Simulation summary

Crystal, Symmetry, Case, Theory, Remark, Result
BaAlSi, P-6m2, -, r²SCAN, -, electronic DOS in a window of about ±0.4 eV centered on the Fermi energy 0.475 states/eV per atom
TiVO4, "P-42_1m, no. 113", -, r²SCAN+rVV10, -, electronic DOS in a window of about ±0.4 eV centered on the Fermi energy 0.351 states/eV per atom; spin polarisation in the vicinity of the Fermi level 99.51 %; highest spin magnetic moment among all atomic sites 0.803 μB
IrPt, P4/mmm, -, PW91, -, electronic DOS in a window of about ±0.4 eV centered on the Fermi energy 1.388 states/eV per atom; intraband plasma frequency ωp (isotropic average) 8.276 eV; intraband plasma energy for polarisation parallel to the basal plane 8.089 eV; Drude plasma energy ħω_p along the c axis 8.637 eV; ρ0λ averaged over transport directions 4.055 10⁻¹⁶ Ω m²; in-plane ρλ product 4.287 10⁻¹⁶ Ω m²
Ta2Hf2CN3, P-6m2, "W substituting for Hf, 1 in 8", SCAN, -, electronic DOS in a window of about ±0.4 eV centered on the Fermi energy 0.297 states/eV per atom
TaNb2N3, "P-6m2, no. 187", "neutral Nb_Ta, 24-atom supercell", LDA, -, electronic DOS in a window of about ±0.4 eV centered on the Fermi energy 0.118 states/eV per atom
TiWTaC3, "Pm, no. 6", -, MS2, -, electronic DOS in a window of about ±0.4 eV centered on the Fermi energy 0.356 states/eV per atom
RhAl2, "P4/mmm, no. 123", "neutral Va_Al, 24-atom supercell", LDA, -, electronic DOS in a window of about ±0.4 eV centered on the Fermi energy 0.358 states/eV per atom
CoNi3Si4, "R3, no. 146", "Al_Si (next to 1 Co, 6 Ni and 6 Si), 25% Al-doped", LDA, "doubtful: the average over energy may be far from the value at the Fermi level itself, and can even change the other way", electronic DOS in a window of about ±0.4 eV centered on the Fermi energy 0.342 states/eV per atom
ordered Hf0.75Ti0.25C, "C2/m, no. 12", "neutral Va_Hf (site 2 of 2), 32-atom supercell", PBE, -, electronic DOS in a window of about ±0.4 eV centered on the Fermi energy 0.274 states/eV per atom
Pt3TeSSe4, "Cm, no. 8", "neutral S_Se (site 2 of 4), 27-atom supercell", PBEsol, doubtful, electronic DOS in a window of about ±0.4 eV centered on the Fermi energy 0.270 states/eV per atom
NbW3S4Se4, "Pm, no. 6", -, LDA, doubtful, electronic DOS in a window of about ±0.4 eV centered on the Fermi energy 0.252 states/eV per atom
CsCd4As3, "R-3m, no. 166", -, PBEsol, -, electronic DOS in a window of about ±0.4 eV centered on the Fermi energy 0.096 states/eV per atom
CeCo2Si2, I4/mmm, "Ba substituting for Ce, 1 in 5", PBEsol, "doubtful: the average over energy may be far from the value at the Fermi level itself, and can even change the other way", electronic DOS in a window of about ±0.4 eV centered on the Fermi energy 1.315 states/eV per atom
SnSeTe, -, 2D sheet, PBEsol, -, electronic DOS in a window of about ±0.4 eV centered on the Fermi energy 0.370 states/eV per atom
Ti3Se4Te2, P-3m1, "P substituting for Te, 1 in 8", r²SCAN+rVV10, -, electronic DOS in a window of about ±0.4 eV centered on the Fermi energy 0.337 states/eV per atom
Hf5NbC2N4, "P-3m1, no. 164", -, LDA, -, electronic DOS in a window of about ±0.4 eV centered on the Fermi energy 0.288 states/eV per atom
Pt2Al3, P-3m1, "neutral H interstitial, 30-atom cell", PBE, -, electronic DOS in a window of about ±0.4 eV centered on the Fermi energy 0.188 states/eV per atom
ZrWS4, Pc, "Sb substituting for S (next to 5 S, 2 W and 2 Zr), 12.5% Sb", PBE+SOC, -, electronic DOS in a window of about ±0.4 eV centered on the Fermi energy 0.490 states/eV per atom
Ni3IrSi4, "Pm, no. 6", "neutral Ir_Ni (site 3 of 3), 32-atom supercell", PBE, -, electronic DOS in a window of about ±0.4 eV centered on the Fermi energy 0.269 states/eV per atom
TiMoSi, Ima2, "Ge substituting for Si, 1 in 8", r²SCAN+D3(BJ)-ATM, -, electronic DOS in a window of about ±0.4 eV centered on the Fermi energy 0.703 states/eV per atom
Hf4Ti2C3N3, "C2/m, no. 12", "B_C (next to 2 Hf and 4 Ti), 16.7% B-doped", PBEsol, -, electronic DOS in a window of about ±0.4 eV centered on the Fermi energy 0.249 states/eV per atom
AlB2-type YB2, "P6/mmm, no. 191", -, PBEsol, -, electronic DOS in a window of about ±0.4 eV centered on the Fermi energy 0.342 states/eV per atom
SnCuO2, -, 2D sheet, LDA, doubtful, electronic DOS in a window of about ±0.4 eV centered on the Fermi energy 0.317 states/eV per atom
CSi3, "P-4m2, no. 115", -, LDA, -, electronic DOS in a window of about ±0.4 eV centered on the Fermi energy 0.146 states/eV per atom
CoB, Pnma, "Fe substituting for Co, 25% Fe", revPBE, -, electronic DOS in a window of about ±0.4 eV centered on the Fermi energy 0.539 states/eV per atom; spin polarisation in the vicinity of the Fermi level -30.91 %; total spin magnetic moment of the cell 0.878 μB; highest spin magnetic moment among all atomic sites 0.920 μB
Ti3Nb2CN4, "Cm, no. 8", "Ta_Nb (next to 2 C and 4 N), 25% Ta-doped", PBEsol, -, electronic DOS in a window of about ±0.4 eV centered on the Fermi energy 0.396 states/eV per atom
TaSnS2Se2, "Pm, no. 6", "Sb_Se (next to 2 Sn and 1 Ta), 1-in-8 replacement", r²SCAN+D3(BJ), -, electronic DOS in a window of about ±0.4 eV centered on the Fermi energy 0.249 states/eV per atom
Ni3PdSi4, "Pm, no. 6", -, PBEsol, -, electronic DOS in a window of about ±0.4 eV centered on the Fermi energy 0.282 states/eV per atom
LiMg2Pt, "Fm-3m, no. 225", "neutral Va_Pt, 32-atom supercell", r²SCAN+rVV10, -, electronic DOS in a window of about ±0.4 eV centered on the Fermi energy 0.337 states/eV per atom
Ti2TaAlC2, "P6_3/mmc, no. 194", -, PBE, -, electronic DOS in a window of about ±0.4 eV centered on the Fermi energy 0.346 states/eV per atom
PtPdSi, "I-4m2, no. 119", "Co_Pd, 1-in-8 replacement", PBEsol, -, electronic DOS in a window of about ±0.4 eV centered on the Fermi energy 0.373 states/eV per atom
AlB2-type HfB2, -, "C_B, 1-in-16 replacement", PBEsol, -, electronic DOS in a window of about ±0.4 eV centered on the Fermi energy 0.137 states/eV per atom